Computed values

pristine W(110) after an uptake of 4.7 H atoms nm⁻², recoil ejection of WH from the surface, kick along the outward normal to the group WH as a whole with ligands that it shared with its neighbours, which has 10 W-W, 1 W-H and 2 H-W bonds to the surface and whose W lies 1.11 Å below the highest atom, 0.85 nm² cell at 0 K; r2SCAN; mean length of its W-W bonds to the surface before the kick 2.90 Å; tungsten–hydrogen bond length to the surface before the kick 2.01 Å; mean H-W bond length between it and the substrate before the kick 2.04 Å; W–H distance inside the group before the recoil kick 1.91 Å; net Bader (AIM) charge on the group in the pre-recoil state -0.22 e; QTAIM charge of the kicked W atom prior to the kick 0.22 e